Calculated properties

Task: estimate the RPBE result for Si-doped Cu(111) with 0.25 ML Si substituted in the surface layer (remark: the added element's arrangement is assumed).
Answer: work function 4.60 eV

Q: What does RPBE on rescaled PBEsol geometries give for the (11-28) face of cobalt metal (Co) [No. 194] (vicinal to (0001), no surface reconstruction) (remark: not checked against measurements)?
A: The work function is 4.19 eV.
Experiment gives Co (hcp, P63/mmc) a work function of 5 eV.